First-principles data

At the r²SCAN level, (NH4)3Ga2(PO4)3(110) in C2/c (outermost layer HO, subsurface HO and N2H2P) shows an energy of occupied surface states above the valence band maximum of 0.13 eV and an average surface stress (f_xx + f_yy)/2 (positive in tension) of 0.8 N/m.

At the r²SCAN level, half-Heusler TbNiSb(110) (outermost layer TbNiSb, subsurface TbNiSb, from the bulk band edges) (remark: 4f levels left out) shows an electron affinity χ of 3.29 eV.